First-principles data

Crystal; Symmetry; Case; Method; Remark; Density of states within about 0.2 eV of the Fermi energy [states/eV per atom]
WAlN2; P3m1; (11-20) surface, 4.5 Å film; vdW-DF-C09; -; 0.247
L12 Au3Cu(1 1 1) slab; -; 4.6 Å film; DFT (r2SCAN); doubtful; 0.297
tetragonal SrCu2Sb2(1 1 0) slab; P4/nmm, tetragonal; 4.5 Å film; WC; -; 0.413
monoclinic ZrTiSe2Te2; Pm, monoclinic; atomically thin sheet, 1 layer; PBE+D3(BJ); doubtful; 0.299